Calculated properties

crystal  symmetry  case  functional  remark  result  experimental value
orthorhombic La2Ir5Ni5  Pmmm  Cu_Ir (next to 4 Ir and 4 Ni), 1 in 10  r2SCAN  -  lattice constant a 4.029 Å; lattice constant b 5.266 Å; lattice constant c 8.873 Å; mean distance from the doped site to its 8 nearest neighbours 2.550 Å; change in volume per atom -0.737 %  -
SrBi2SnO6  R3  -  r2SCAN  -  lattice constant a 6.001 Å; lattice constant c 15.04 Å  -
FeAl6  Cmcm  Sn substituting for Fe, 25% Sn  r2SCAN  -  lattice constant a 7.593 Å; lattice constant b 6.565 Å; lattice constant c 8.804 Å; mean distance from the doped site to its 10 nearest neighbours 2.842 Å; change in volume per atom 6.908 %  -
monoclinic AuCoS2  P2/c  Ag_Au, 1 in 8  r2SCAN  -  lattice constant a 6.805 Å; lattice constant b 3.359 Å; lattice constant c 5.881 Å; mean distance from the doped site to its 2 nearest neighbours 2.431 Å; change in volume per atom 0.217 %  -
orthorhombic CrFCl2  Immm  -  r²SCAN+rVV10  -  lattice constant a 3.357 Å; lattice constant b 3.810 Å; lattice constant c 11.69 Å  -
tetragonal V6MoRu  P4/mmm  Ta_V (site 1 of 3), 1 in 24  r2SCAN  -  lattice constant a 4.247 Å; lattice constant c 6.028 Å; mean distance from the doped site to its 8 nearest neighbours 2.637 Å; change in volume per atom 1.109 %  -
orthorhombic Rb2Mn3Se4  Ibam  -  r2SCAN  not the ground state  lattice constant a 6.214 Å; lattice constant b 11.85 Å; lattice constant c 14.27 Å  -
AgCu5  Amm2  -  r2SCAN  -  lattice constant a 4.240 Å; lattice constant b 2.618 Å; lattice constant c 13.52 Å; density 9.418 g/cm³; mean distance to the nearest neighbour 2.521 Å; shortest distance between two atoms 2.469 Å  -
monoclinic PtCo3Ni  Cm  -  r2SCAN  -  lattice constant a 4.482 Å; lattice constant b 2.582 Å; lattice constant c 10.42 Å; density 11.99 g/cm³; mean distance to the nearest neighbour 2.480 Å; mean distance from Pt to its 12 nearest neighbours 2.626 Å  -
tetragonal Fr2MnCl4  I4/mmm  -  HSE06  -  lattice constant a 5.221 Å; lattice constant c 17.34 Å  -
trigonal TaSi2  P3212  Na_Ta, 1 in 9  r2SCAN  -  lattice constant a 4.778 Å; lattice constant c 6.640 Å; mean distance from the doped site to its 10 nearest neighbours 2.739 Å; change in volume per atom 1.307 %  -
orthorhombic ordered BaIn2.5Ga1.5  C222  -  r2SCAN  -  lattice constant a 6.828 Å; lattice constant b 6.837 Å; lattice constant c 11.64 Å  -
V  Im-3m  -  r2SCAN  -  lattice constant a 2.983 Å  a = 3.028 Å (contains 0.038 wt% O and 0.021 wt% N, X-ray diffraction)
tetragonal Sr4PtAg  P4/mmm  Hg_Ag, 1 in 4  r2SCAN  -  lattice constant a 5.345 Å; lattice constant c 7.642 Å; mean distance from the doped site to its 8 nearest neighbours 3.350 Å; change in volume per atom 0.373 %  -
orthorhombic CdZn2O3  Cmc21  -  PBEsol  -  lattice constant a 3.336 Å; lattice constant b 17.89 Å; lattice constant c 5.267 Å; density 6.154 g/cm³; mean distance to the nearest neighbour 2.005 Å; mean distance from Zn to its 4 nearest neighbours 1.982 Å  -
tetragonal Ga3Al3P4As2  P-4m2  Sn_Ga (next to 4 As), 1 in 12  r2SCAN  -  lattice constant a 3.933 Å; lattice constant c 16.62 Å; mean distance from the doped site to its 4 nearest neighbours 2.607 Å; change in volume per atom 1.107 %  -